First-principles data

Na on Si's site in Si2CN4 [Aea2] was studied in HSE06, where its distance from the Na atom to its nearest neighbour, N (charge -3) equals 2.23 Å and its displacement of the Na atom from the lattice site (charge -3) equals 0.76 Å.